Q: What does r²SCAN give for an O atom (bonded to 1 In, 1 Ga and 2 Zn; 2.61 Å from the defect) at an O vacancy (charge +2; the missing O was bonded to 1 In and 2 Ga; nearest metals In at 2.3 Å, Ga at 2.5 Å, Zn at 2.9 Å, Ga at 3.1 Å and Ga at 3.5 Å) in amorphous InGaZnO4 with a low mass density of 5.53 g cm⁻³ (remark: such values missed their lab check; a learned potential made the glass)?
A: The ¹⁷O quadrupolar coupling constant C_Q is 1.74 MHz and the quadrupole asymmetry parameter η is 0.80.